With r2SCAN, we obtain for In substituting for Sn in YNiSn (P31m) (1 in 9) a cell length a of 7.256 Å, a lattice constant c of 3.917 Å, an average bond length at the dopant site (4 nearest neighbors) of 2.759 Å and an atomic volume change ΔΩ/Ω$_0$ of 0.047 %.
With PBEsol+DMFT, we obtain for a (110) film of Co2AlSi (about 8 Å thick (on the ordered crystal's own axes)) a theoretical bandgap energy of 0.00 eV.
With MACE-MPA-0 (machine-learned potential), we obtain for the Al$_\text{Sb}^{0}$ defect (site 2 of 3) in Ga$_6$AlAsSb$_6$ (Imm2) (28 atoms per supercell, pure elements as reference) a formation energy of 1.09 eV.
Calculations on In$_3$Sb$_2$ (P$\bar{3}$m1) with MGGAC yield a N(E) within ~0.2 eV of E$_F$ of 0.340 states/eV per atom.
With r2SCAN+D3(BJ)-ATM, we obtain for a two-dimensional (2D) nanosheet of AlPSiS (P3m1) (number of layers: 3) (remark: doubtful) an E$_{vac}$ − E$_{VBM}$ of 6.42 eV.
Calculations on TaNbCo$_2$(010) surface (P2$_1$/m) (7.8-Å-thick slab) with r2SCAN yield a surface energy per unit area of 2.76 J/m2.
Calculations on the Cd$_\text{Hg}$ defect (9-fold site) in CsHg (P$\bar{1}$) (1 out of 16) with HSE06 yield a N(E) within ~0.4 eV of E$_F$ of 0.610 states/eV per atom.
With r2SCAN, we obtain for the V$_\text{C}^{0}$ defect (site 2 of 2) in TiMoC (R3m) (24 atoms per supercell, pure elements as reference) a formation energy of 1.95 eV.